We ran transition-state theory on rev-vdW-DF2//r2SCAN+rVV10 on the reaction Hf(NMe2)4 → Hf(NMe2)3* + NMe2* (Hf(NMe2)4 = tetrakis(dimethylamido)hafnium) at a full inhibitor layer of aniline (bound by aniline → C6H6N* + ½ H2; 1.9 per nm²) on clean Ru(0001) (A = 1.57 nm², P = 10 Pa) (remark: not checked against measurements; from a constrained structure, not a true saddle; with estimated vibrations) and found that its log10 of the site-normalised net rate (s⁻¹) at 150 °C, parallel reactions not considered is -13.5, its log10 of the site-normalised net rate (s⁻¹) at 250 °C, parallel reactions not considered is -12.2 and its log10 of the site-normalised net rate (s⁻¹) at 350 °C, parallel reactions not considered is -11.4.
We ran transition-state theory on ωB97M-V//r2SCAN+rVV10 on the reaction SiMe2(nBu)(NMe2) → SiC8H21N(H)* (in which the surface's O-H bond parts, with what it took from the surface in brackets; SiMe2(nBu)(NMe2) = butyl(dimethylamino)dimethylsilane) on amorphous SiO2 surface with an OH density of 4.1 nm⁻² (A = 1.45 nm², P = 10 Pa) (remark: r2SCAN+rVV10 missed its lab check on sticking probabilities; one patch of a glass that a learned potential made; the product can fall back, so it assumes a further step that takes 1 s; the saddle may be that of another motion; the slab has a lower form) and found that its log10 of the site-normalised net rate (s⁻¹) at 150 °C, parallel reactions not considered is 0.1, its log10 of the site-normalised net rate (s⁻¹) at 250 °C, parallel reactions not considered is -3.1, its log10 of the site-normalised net rate (s⁻¹) at 350 °C, parallel reactions not considered is -5.2 and its log10 of the site-normalised net rate (s⁻¹) at 450 °C, parallel reactions not considered is -6.7.
When the reaction SiMe2(NMe2)2 → SiMe2(NMe2)* + NMe2* (SiMe2(NMe2)2 = bis(dimethylamino)dimethylsilane) on bare W(110) (1.13 nm² cell, gas at 10 Pa) is calculated with transition-state theory on rev-vdW-DF2//r2SCAN+rVV10 (remark: this method missed its lab check on sticking probabilities; crowded by its periodic images), the log10 of the site-normalised net rate (s⁻¹) at 150 °C, parallel reactions not considered is 4.3, the log10 of the site-normalised net rate (s⁻¹) at 250 °C, parallel reactions not considered is 4.3, the log10 of the site-normalised net rate (s⁻¹) at 350 °C, parallel reactions not considered is 4.2 and the log10 of the site-normalised net rate (s⁻¹) at 450 °C, parallel reactions not considered is 3.6.
When the reaction N-H* + GeH4 → N-GeH3* + H2 on non-crystalline Si3N4 with 4.3 surface NH2 and 4.3 surface NH per square nanometer (A = 1.16 nm², P = 10 Pa) is calculated with transition-state theory on r2SCAN+rVV10 (remark: this method missed its lab check on sticking probabilities; its edge-sharing tetrahedra may be unusually reactive; one patch of a glass that a learned potential made; the slab has a lower form), the log10 of the site-normalised net rate (s⁻¹) at 150 °C, parallel reactions not considered is -18.5, the log10 of the site-normalised net rate (s⁻¹) at 250 °C, parallel reactions not considered is -14.8, the log10 of the site-normalised net rate (s⁻¹) at 350 °C, parallel reactions not considered is -12.3 and the log10 of the site-normalised net rate (s⁻¹) at 450 °C, parallel reactions not considered is -10.4.
We ran transition-state theory on rev-vdW-DF2//r2SCAN+rVV10 on the reaction O-H* + MoCl5 → O-MoCl4* + HCl at a full inhibitor layer of benzenethiol (bound by PhSH + OH* → C6H5S* + H2O; 2.7 per nm²) on amorphous Al2O3 surface with an OH density of 7.2 nm⁻² (A = 1.11 nm², P = 10 Pa) (remark: not checked against measurements; from a constrained structure, not a true saddle; one patch of a glass that a learned potential made; the separated products may be too high; the slab has a lower form; with estimated vibrations) and found that its log10 of the site-normalised net rate (s⁻¹) at 250 °C, parallel reactions not considered is -5.3, its log10 of the site-normalised net rate (s⁻¹) at 400 °C, parallel reactions not considered is -4.7 and its log10 of the site-normalised net rate (s⁻¹) at 550 °C, parallel reactions not considered is -4.2.
When the reaction [C2H5O]* + HfCl4 → Cl* + [C2H5O]HfCl3 at a full inhibitor layer of ethanol (bound by EtOH + OH* → C2H5O* + H2O; 5.9 per nm²), less one molecule per cell, on amorphous HfO2 with 6.7 OH per nm² (1.19 nm² cell, gas at 10 Pa) is calculated with transition-state theory on HSE06-D3(BJ)//r2SCAN+rVV10 (remark: not checked against measurements; from a constrained structure, not a true saddle; in the adsorbed product the ligand only bridges to the surface; one patch of a glass that a learned potential made; the separated products may be too high; the top may be a constrained point on the way into the layer; with estimated vibrations), the log10 of the site-normalised net rate (s⁻¹) at 150 °C, parallel reactions not considered is 4.2, the log10 of the site-normalised net rate (s⁻¹) at 250 °C, parallel reactions not considered is 4.1 and the log10 of the site-normalised net rate (s⁻¹) at 350 °C, parallel reactions not considered is 3.9.
We ran transition-state theory on rev-vdW-DF2//r2SCAN+rVV10 on the reaction Mo(NtBu)2(NMe2)2 → Mo(NtBu)(NMe2)2* + NtBu* (Mo(NtBu)2(NMe2)2 = bis(tert-butylimido)bis(dimethylamido)molybdenum) at a full inhibitor layer of aniline (bound by aniline → C6H6N* + ½ H2; 2.6 per nm²) on bare Mo(110) (1.54 nm² cell, gas at 10 Pa) (remark: not checked against measurements; from a constrained structure, not a true saddle; its electronic state is in doubt; the final products' energy is unknown; with estimated vibrations) and found that its log10 of the site-normalised net rate (s⁻¹) at 150 °C, parallel reactions not considered is -84.1, its log10 of the site-normalised net rate (s⁻¹) at 250 °C, parallel reactions not considered is -69.2 and its log10 of the site-normalised net rate (s⁻¹) at 350 °C, parallel reactions not considered is -59.1.